Calculated properties

Calculations on the (110) face of In3Te in #123 (5.6-Å-thick slab) with r2SCAN+SOC yield a work function φ of 4.11 eV.
With HISS, we obtain for the (010) face of NiRu4 in #71 (7.4-Å-thick slab) a work function φ of 5.14 eV.
With r2SCAN+D3(BJ)+SOC, we obtain for the (11-20) face of PtCaP in #187 (22.1-Å-thick slab) a work function φ of 3.99 eV.
Calculations on the (101) face of SnZr2 in #140 (10.9-Å-thick slab) with optB88-vdW yield a work function φ of 3.42 eV.
With PBEsol, we obtain for the (001) face of Ag2W3 in #12 (7.9-Å-thick slab) a work function φ of 4.42 eV.
With HSE06, we obtain for a sheet of Ge4S6TeSe (remark: doubtful) a work function φ of 5.34 eV.
With r2SCAN, we obtain for the (10-10) surface of Pd7Ag2 in P-31m (8.3 Å film) a work function φ of 4.61 eV.
With WC, we obtain for the (100) face of In3Ag7 in #12 (14.6-Å-thick slab) a work function φ of 4.05 eV.